{"formula": "B1 TiC", "case": "+2% strain along [001], no Poisson relaxation", "xc": "MEAM (force field)", "lowest optical phonon frequency at Γ (imaginary shown as negative) [cm-1]": 664.1}
{"formula": "BaLiTeF", "sg": "P4/nmm", "xc": "PBE+D3(BJ)", "lowest optical phonon frequency at Γ (imaginary shown as negative) [cm-1]": 74.74}
{"formula": "cubic perovskite PbHfO₃", "xc": "DFT-PBE", "remark": "doubtful", "lowest optical phonon frequency at Γ (imaginary shown as negative) [cm-1]": -110.1}
{"formula": "ScH2F", "sg": "P4/mmm", "case": "on the lattice of InH2F", "xc": "DFT-PBE", "lowest optical phonon frequency at Γ (imaginary shown as negative) [cm-1]": -439.8}
{"formula": "GaTe", "case": "nanosheet, in-plane strain: -2.4%, biaxial", "xc": "MACE-MPA-0 (machine-learned potential)", "lowest optical phonon frequency at Γ (imaginary shown as negative) [cm-1]": 45.31}
{"formula": "rhombohedral CdZnO₂", "sg": "R3m", "case": "+1% (0001) biaxial strain", "xc": "DFT-PBEsol", "lowest optical phonon frequency at Γ (imaginary shown as negative) [cm-1]": 47.66}
{"formula": "BeCd2HgTe4", "sg": "Pmm2", "xc": "DFT (LDA)", "remark": "doubtful", "lowest optical phonon frequency at Γ (imaginary shown as negative) [cm-1]": 22.77}
{"formula": "trigonal Zn₄GeSiO₈", "sg": "P3m1", "xc": "SevenNet-l3i5 (machine-learned potential)", "lowest optical phonon frequency at Γ (imaginary shown as negative) [cm-1]": -31.46}
{"formula": "hexagonal BaGeSi₃O₉", "sg": "P6̄c2", "xc": "rigid-ion Morse (force field)", "lowest optical phonon frequency at Γ (imaginary shown as negative) [cm-1]": 73.32}
{"formula": "tetragonal SrCaSn₂O₆", "sg": "I4̄2m", "xc": "SevenNet-l3i5 (machine-learned potential)", "lowest optical phonon frequency at Γ (imaginary shown as negative) [cm-1]": -143.2}
{"formula": "LiNO3", "sg": "R-3c", "case": "+1.5% uniaxial strain along [11-20]", "xc": "DFT-PBEsol", "lowest optical phonon frequency at Γ (imaginary shown as negative) [cm-1]": 126.8, "average high-frequency dielectric constant": 2.703, "long-wavelength refractive index n∞ averaged over polarisation directions": 1.644, "expt.": "unstrained LiNO3 (R-3c): refractive index = 1.735 (at 589 nm, in the basal plane)"}
{"formula": "SbI3", "case": "sheet, -1.6% biaxial strain in its plane", "xc": "DFT (LDA)", "lowest optical phonon frequency at Γ (imaginary shown as negative) [cm-1]": 29.46}
{"formula": "SnZn2PSb", "sg": "P4mm", "xc": "PET-OMat-S (machine-learned potential)", "lowest optical phonon frequency at Γ (imaginary shown as negative) [cm-1]": 24.80}
{"formula": "orthorhombic SiSe₂", "case": "ε_biax = +3% in the (100) plane, all other strains zero", "xc": "r2SCAN+D3(BJ)", "lowest optical phonon frequency at Γ (imaginary shown as negative) [cm-1]": 46.91}
{"formula": "wurtzite SiGe", "case": "ε_biax = +2.4% in the (112̄0) plane, all other strains zero", "xc": "GFN1-xTB (tight binding)", "lowest optical phonon frequency at Γ (imaginary shown as negative) [cm-1]": 67.72}
{"formula": "hexagonal Ag₉InBi₂", "sg": "P6̄m2", "xc": "PET-OMAD-S (machine-learned potential)", "lowest optical phonon frequency at Γ (imaginary shown as negative) [cm-1]": 10.69}